Calculated properties

1. Ir3Pt (P63/mmc), (0001) surface, 4.5 Å film: rVV10 (remark: doubtful: it includes the strain energy of another functional's geometry) E_surf 1.81 J/m^2
2. hexagonal VNbC2(11-20) surface (P-6m2, No. 187), film thickness 5.9 Å: r2SCAN (remark: doubtful) E_surf 2.44 J/m^2
3. orthorhombic CoNiSi2(0 1 0) surface (Pmc21, No. 26), film thickness 5.8 Å: PET-OMat-S (machine-learned potential) E_surf 2.89 J/m^2
4. tetragonal GeSiO4(1 0 0) surface (P-421m, No. 113), film thickness 4.4 Å: PBE (remark: doubtful) E_surf 0.23 J/m^2
5. tetragonal Y3Au2(1 0 0) surface (P4/mbm, No. 127), film thickness 4.0 Å: LDA (remark: doubtful: it includes the strain energy of another functional's geometry) E_surf 1.38 J/m^2
6. trigonal Mg2ZnO3(11-20) surface (P-3m1, No. 164), film thickness 7.5 Å: PBE+D3 (remark: doubtful: it includes the strain energy of another functional's geometry) E_surf 2.35 J/m^2
7. orthorhombic Ta2NbSi6(0 0 1) surface (C222, No. 21), film thickness 19.7 Å: rev-vdW-DF2 (remark: doubtful: it includes the strain energy of another functional's geometry) E_surf 2.67 J/m^2
8. hexagonal Sc2In(11-20) surface (P63/mmc, No. 194), film thickness 7.6 Å: PBE+D2 (remark: doubtful: it includes the strain energy of another functional's geometry) E_surf 1.48 J/m^2
9. trigonal Cd2HgS2Te(11-20) surface (P3m1, No. 156), film thickness 4.3 Å: PBEsol E_surf 0.21 J/m^2
10. β-HgS (F-43m), (110) surface, 8.4 Å film: PET-OMat-S (machine-learned potential) E_surf 0.15 J/m^2
11. rhombohedral Li3InGa(11-20) surface (R3m, No. 160), film thickness 6.8 Å: PBE (remark: doubtful: it includes the strain energy of another functional's geometry) E_surf 0.75 J/m^2
12. anatase IrO2 (I41/amd), (110) surface, 6.8 Å film: r2SCAN+D3(BJ) E_surf 2.02 J/m^2
13. rhombohedral Al2NP(11-20) surface (R3m, No. 160), film thickness 3.4 Å: PBE (remark: doubtful: it includes the strain energy of another functional's geometry) E_surf 0.40 J/m^2
14. tetragonal NaYAgIn(1 1 0) surface (P4mm, No. 99), film thickness 5.1 Å: PET-OMat-S (machine-learned potential) E_surf 0.54 J/m^2
15. CaC2-type LuC2(1 0 0) surface, film thickness 5.3 Å: r2SCAN E_surf 1.45 J/m^2
16. orthorhombic TaNbAsP(0 1 0) surface (Imm2, No. 44), film thickness 6.8 Å: PBEsol E_surf 2.70 J/m^2